{"formula": "Mn2FeCl6", "sg": "Pnnm", "xc": "r2SCAN+U", "magnetic moment [μ_B/atom]": 0.00}
{"formula": "PbMn19O20", "sg": "I4/m", "xc": "r2SCAN+U", "remark": "the magnetic order is undecided", "magnetic moment [μ_B/atom]": 0.12}
{"formula": "Be2Al2S5", "sg": "C2/c", "xc": "r2SCAN+rVV10", "magnetic moment [μ_B/atom]": 0.00}
{"formula": "ZnZrNb2N4", "sg": "Pnnm", "xc": "r2SCAN", "magnetic moment [μ_B/atom]": 0.00}